First-principles data

Sb4Ga3As7 (R3m) by PBE → density 4.792 g/cm³, mean distance to the nearest neighbour 2.607 Å, lattice constant a 4.000 Å, lattice constant c 91.57 Å, mean distance from the Sb site to its 4 nearest neighbours 2.955 Å